GeLa₆S₂Te₃ (C2/m, No. 12) by PBEsol => density of states within about 0.4 eV of the Fermi level 0.478 states/eV per atom, shear modulus (Hill average) 35.18 GPa, Young's modulus (Hill average) 89.98 GPa, Poisson's ratio (Hill average) 0.279, longitudinal speed of sound in a polycrystal 4.237 km/s, transverse speed of sound in a polycrystal 2.347 km/s
AsPd₄(0 0 1) surface (P4̄2₁c, No. 114), d_slab = 11.3 Å by r²SCAN+SOC => density of states within about 0.2 eV of the Fermi level 0.589 states/eV per atom
HgSe₆Zn₅ (P1, No. 1) by r²SCAN => lattice constant a 4.044 Å, lattice constant b 6.671 Å, lattice constant c 10.77 Å
In3Ga2P5 (C2) by HSE06 => theoretical widest gap near the Fermi level 1.819 eV, theoretical gap between filled and empty levels 1.819 eV
Mg3VO4 (Cmmm), Ta substituting for V, 1 in 4 by PBEsol => net spin moment of the cell 0.042 μB, largest spin moment on one atom 2.120 μB
Mn3Co4Ga (I4/mmm), (100) surface, 9.9 Å film by r²SCAN => surface energy 2.22 J/m2
C₃Nb₂Ta₂Ti₂(0 0 1) surface (C2/m, No. 12), d_slab = 7.2 Å by PBEsol => surface energy 2.67 J/m2
NbRh (Pmma), (001) surface, 9.6 Å film by HSE06 => theoretical band gap 0.00 eV; vs experiment: bulk NbRh (phase not stated): band gap 0 eV (a metal, no gap)
AlGa₃P₂Sb₂ (Cmm2, No. 35), neutral Ga vacancy (site 1 of 2), 32-atom supercell by r²SCAN => theoretical widest gap near the Fermi level 0.214 eV, theoretical gap between filled and empty levels 0.000 eV
GeN₈Si₃Sn₂ (R3m, No. 160), Bi substituting for Sn (4-fold site), 1-in-4 replacement by r²SCAN => net spin moment of the cell 0.952 μB, largest spin moment on one atom 0.299 μB
6R-tantalum disulfide, N substituting for S (site 1 of 4), 1-in-16 replacement by r²SCAN+D3(BJ) => lattice constant a 3.333 Å, mean distance from the doped site to its 3 nearest neighbours 2.005 Å, change in volume per atom -0.597 %
CrNi₅ (P4/mmm, No. 123) by HSE06 => net magnetic moment 1.04 μB/atom
Ga₂InP₂Sb (Cm, No. 8) by r²SCAN => formation energy -0.35 eV/atom
LaHf2Ir2 (I4/mmm), neutral La interstitial, 25-atom cell, from the pure elements by r²SCAN => formation energy 3.04 eV
Rh₂Sn₂Sr (I4/mmm, No. 139) by PBEsol+SOC => density of states within about 0.2 eV of the Fermi level 0.441 states/eV per atom
Al2Ga2NPAs2 (C2) by mBEEF => formation energy -0.54 eV/atom